Calculated properties

| Crystal | Symmetry | Case | Functional | Remark | Calculated band gap [eV] | lab value |
|---|---|---|---|---|---|---|
| AlInPSb | R3m | - | OFR2 | - | 0.00 | - |
| C8H10INO | P-1 | - | evGW@r2SCAN | - | 5.64 | - |
| Li2NaCs2Br5 | P1 | uniaxial strain ε = +3% along [100] | HSE12 | - | 5.76 | - |
| MnRb2Br4 | Fmmm | uniaxial strain ε = +1% along [001] | HSE06 | - | 4.49 | - |
| ordered In0.5Al0.5Se | I-42d | under an applied pressure of 0.5 GPa | HSE06 | - | 1.91 | - |
| YTiNi | Pnma | - | r2SCAN+rVV10 | - | 0.00 | - |
| SnHgF6 | R-3 | - | HSE06 | - | 4.46 | - |
| CoFe2 | P-3m1 | +2.4% (0001) biaxial strain, out-of-plane dimension fixed | HSE12s | - | 0.00 | - |
| MnFe6Ge | P4/mmm | - | PBEsol+DMFT | - | 0.00 | - |
| SbAsSe4 | P-1 | - | r2SCAN+D3(BJ) | - | 1.01 | - |
| Ga2NbV2 | P4/mbm | - | HSEsol | - | 0.00 | - |
| NaCl-type mercury sulfide | - | - | HSE06 | - | 0.00 | HgS (trigonal): band gap 2.0 eV (approximate value) |
| HgPb4Se5 | R-3m | - | HSE06 | - | 0.84 | - |
| Al5Pd2NiCo2 | P-1 | - | HSE06 | - | 0.00 | - |
| Ta2O5 (tantala) | Cmmm | [001], [100] shear strain component = +5.4% | r2SCAN+rVV10 | - | 2.63 | unstrained Ta2O5 (phase not stated): band gap 3.9 eV |
| AlGaMgS3Se | P1 | - | WC | - | 2.58 | - |
| NiCoCaSi2 | I-4m2 | lattice fixed to that of CaCoNiGe2 | HSE06 | - | 0.00 | - |
| Rb2ScSbS4 | P2/m | - | LDA | - | 1.24 | - |
| W2SSe2Te | P3m1 | +1.6% biaxial strain in the (0001) plane | LDA | - | 0.37 | - |
| Sr2CPNIBr | Pm | lattice fixed to that of Ba2CPNIBr | vdW-DF-C09 | - | 2.82 | - |
| Ag2Nb | P6/mmm | [0001], [1-100] shear strain component = +2.25% | HSE06 | - | 0.00 | - |
| ReMoW2Se8 | Imm2 | +2% biaxial strain parallel to (010) | rev-vdW-DF2 | - | 0.00 | - |
| V2PtAuNi8 | P-4m2 | - | WC | - | 0.00 | - |
| Pt3NbS3Se5 | P3m1 | uniaxial strain ε = +0.75% along [0001] | HSE06+D3(BJ) | - | 0.00 | - |
| In3As2Sb | Immm | +3% biaxial strain parallel to (001) | HSE06 | - | 0.00 | - |
| K2TeI2Br2 | Fmmm | - | DSH | - | 3.30 | - |
| MnNa2F6 | P-31m | FM state | GW (G0W0 from r2SCAN) | - | 7.12 | - |
| Cu2Mg2Ba3As4 | P-3m1 | ε = +2% along [11-20], all other strain components zero | B1WC | doubtful: the step to a band edge, which was taken from another method's bands, may not hold here | 1.04 | - |
| Cs2MnF4 (cesium tetrafluoromanganate(II)) | I4/mmm | - | HISS | not the ground state | 5.49 | - |
| PdSe (palladium(II) selenide) | R-3m | lattice fixed to that of PtSe | rVV10 | - | 0.00 | PdSe (B34, P42/m): band gap 0.2 eV (polycrystal, thermal gap, n-type) |
| Hg2GeS4 | I-42m | - | PBEsol | - | 1.10 | - |
| cubic BTO | - | under an applied pressure of 12 GPa | r2SCAN | - | 2.33 | BaTiO3 (Pm-3m) at ambient pressure: band gap 3.41 eV (thermal gap from high-temperature equilibrium conductivity (above 600 C), conductivity minimum vs PO2) |